rev-vdW-DF2 predicts that solid Ti(hmds)(C5H5)Cl2 (molecular crystal, space group P-1, 2 formula units per primitive cell) has a calculated density of 1.400 g/cm^3. r2SCAN+rVV10 gives Eu-substituted m-phase HfO2 (P21/c) with a Eu cation fraction of 6.25% and a compensating O-vacancy fraction of 1.56% (stress-free, one quasi-random Hf30Eu2O63 cell) a calculated density of 9.914 g/cm^3 and an ω_eff of the polar phonons of 340 cm⁻¹. r2SCAN+rVV10 gives Ca-doped tetragonal (P42/nmc) HfO2 with Ca on 6.25% of cation sites and compensating vacancies on 3.12% of O sites (clamped to the polar phase's (001) plane at +2% biaxial strain, in its own lowest orientation, one quasi-random Hf30Ca2O62 cell) (remark: the tetragonal cell is distorted, and is tetragonal only on average) a calculated density of 9.694 g/cm^3 and an ω_eff of the polar phonons of 234 cm⁻¹. GGA-PBEsol predicts that randomly placed C atoms on Si sites in NiSi [Pnma, orthorhombic] (3.1 per 100 lattice sites, or 6% of the Si sites) has a theoretical density of 6.12 g/cm^3 and a volume dilatation referred to a perfect lattice of as many sites (uncertain by no less than 0.5 percentage points) of -1.7 %. r2SCAN+rVV10 predicts that Sr-doped tetragonal (P42/nmc) ZrO2 with Sr on 3.12% of cation sites and compensating vacancies on 1.56% of O sites (clamped to the polar phase's (001) plane at -2% biaxial strain, in its own lowest orientation, one quasi-random Zr31SrO63 cell) has a calculated density of 6.067 g/cm^3 and an ω_eff of the polar phonons of 209 cm⁻¹. rev-vdW-DF2 gives solid Zn(C10H20N3S2)2 (C10H20N3S2 has SMILES CCN(CC)C(=S)N=C([S-])N(CC)CC) (molecular crystal, space group P21/c, 4 formula units per primitive cell) a calculated density of 1.355 g/cm^3 and a length of the unique-axis lattice vector of 11.570 angstrom. rev-vdW-DF2 predicts that solid B3N3H6 (SMILES B1NBNBN1) (molecular crystal, space group P43212, 4 formula units per primitive cell) has a calculated density of 1.180 g/cm^3, a lattice constant a of 5.289 Å, a lattice constant c of 16.204 Å and a lowest zone-centre optical phonon wavenumber of 44 cm⁻¹. r2SCAN+rVV10 predicts that the P21/c monoclinic phase of ZrO2 with Sr dopants on 3.12% of cation sites and W co-dopants on 3.12% (stress-free, one quasi-random Zr30SrWO64 cell) has a calculated density of 5.956 g/cm^3 and an ω_eff of the polar phonons of 339 cm⁻¹. r2SCAN+rVV10 gives La-substituted m-phase Hf0.5Zr0.5O2 (P21/c) with a La cation fraction of 6.25% and a compensating O-vacancy fraction of 1.56% (clamped to the polar phase's (111) plane at +3% biaxial strain, in its own lowest orientation, one quasi-random Hf15Zr15La2O63 cell) a calculated density of 7.985 g/cm^3 and an ω_eff of the polar phonons of 321 cm⁻¹. GGA-PBEsol predicts that CoSi2 with an amorphous structure (melt-quenched) (remark: not fully relaxed; a learned potential made the glass) has a mass per unit volume of 4.96 g/cm^3 and a volume change from the Fm-3m crystal with as many atoms (uncertain by 0.5 points or more) of 2.6 %. r2SCAN+rVV10 predicts that tetragonal (P42/nmc) ZrO2 with Y on 6.25% of the cation sites and compensating vacancies on 1.56% of the O sites (clamped to the polar phase's (111) plane at -2% biaxial strain, in its own lowest orientation, one quasi-random Zr30Y2O63 cell) has a calculated density of 6.078 g/cm^3 and an ω_eff of the polar phonons of 244 cm⁻¹. r2SCAN+rVV10 predicts that N-doped m-ZrO2 (P21/c), 3.12% of anion sites substituted, with 1.56% compensating O vacancies (clamped to the polar phase's (001) plane at 0% biaxial strain, in its own lowest orientation, Zr32O61N2 cell) has a calculated density of 5.830 g/cm^3 and an ω_eff of the polar phonons of 353 cm⁻¹. r2SCAN+rVV10 gives vacancy-compensated Ba-doped Pca2₁ Hf0.5Zr0.5O2, Ba on 3.12% of cation sites and vacancies on 1.56% of O sites ((111) film at +2% biaxial strain, one quasi-random Zr16Hf15BaO63 cell) a calculated density of 7.922 g/cm^3 and an ω_eff of the polar phonons of 281 cm⁻¹. r2SCAN+rVV10 predicts that Si-doped tetragonal Hf0.5Zr0.5O2 (P42/nmc) with 6.25% of the cation sites substituted (clamped to the polar phase's (111) plane at -1% biaxial strain, in its own lowest orientation, one quasi-random Hf15Zr15Si2O64 cell) (remark: the tetragonal cell is distorted, and is tetragonal only on average) has a calculated density of 7.957 g/cm^3 and an ω_eff of the polar phonons of 215 cm⁻¹. r2SCAN+rVV10 gives vacancy-compensated Mg-doped Pca2₁ ZrO2, Mg on 9.38% of cation sites and vacancies on 4.69% of O sites (stress-free, one quasi-random Zr29Mg3O61 cell) (remark: a more distorted form of the stress-free polar phase is lower) a calculated density of 5.700 g/cm^3 and an ω_eff of the polar phonons of 274 cm⁻¹. r2SCAN+rVV10 gives wurtzite Al0.67Sc0.33N with B on 8.33% of the cation sites ((0001) film at -3% biaxial strain, one quasi-random Al28Sc16B4N48 cell) a calculated density of 3.466 g/cm^3, an effective polar phonon frequency perpendicular to the c axis of 613 cm⁻¹ and an effective IR-active phonon frequency for E ∥ c of 491 cm⁻¹. r2SCAN+rVV10 gives Sr-substituted m-phase HfO2 (P21/c) with a Sr cation fraction of 3.12% and a compensating O-vacancy fraction of 1.56% (clamped to the polar phase's (001) plane at -2% biaxial strain, in its own lowest orientation, one quasi-random Hf31SrO63 cell) a calculated density of 10.281 g/cm^3 and an ω_eff of the polar phonons of 357 cm⁻¹. GGA-PBEsol gives randomly placed interstitial H atoms in Al [Fm-3m, cubic] (2.9 per 100 lattice sites) a theoretical density of 2.75 g/cm^3 and a volume dilatation referred to a perfect lattice of as many sites (uncertain by no less than 0.5 percentage points) of 0.7 %. r2SCAN+rVV10 predicts that Mg-substituted m-phase HfO2 (P21/c) with a Mg cation fraction of 6.25% and a compensating O-vacancy fraction of 3.12% (stress-free, one quasi-random Hf30Mg2O62 cell) has a calculated density of 9.714 g/cm^3 and an ω_eff of the polar phonons of 346 cm⁻¹. r2SCAN+rVV10 predicts that wurtzite GaN with In on 16.7% of the cation sites ((0001) film at +2% biaxial strain, one quasi-random Ga40In8N48 cell) has a calculated density of 6.172 g/cm^3, an effective polar phonon frequency perpendicular to the c axis of 507 cm⁻¹ and an effective IR-active phonon frequency for E ∥ c of 494 cm⁻¹. r2SCAN+rVV10 gives Zr-doped m-HfO2 (P21/c), 50 cat% Zr (stress-free, one quasi-random Hf16Zr16O64 cell) a calculated density of 8.000 g/cm^3 and an ω_eff of the polar phonons of 348 cm⁻¹. r2SCAN+rVV10 predicts that tetragonal (P42/nmc) ZrO2 with N on 3.12% of the anion sites and H on 3.12% of the anion sites (stress-free, Zr32O60N2H2 cell) has a calculated density of 6.063 g/cm^3 and an ω_eff of the polar phonons of 226 cm⁻¹. GGA-PBEsol gives randomly placed interstitial N atoms in NiSi2 [Fm-3m, cubic] (2.9 per 100 lattice sites) a theoretical density of 4.81 g/cm^3 and a volume dilatation referred to a perfect lattice of as many sites (uncertain by no less than 0.5 percentage points) of 2.3 %. r2SCAN+rVV10 predicts that polar o-HfO2 co-doped on the cation sublattice with Ba (6.25%) and Mo (6.25%) (stress-free, one quasi-random Hf28Ba2Mo2O64 cell) has a calculated density of 9.852 g/cm^3 and an ω_eff of the polar phonons of 263 cm⁻¹.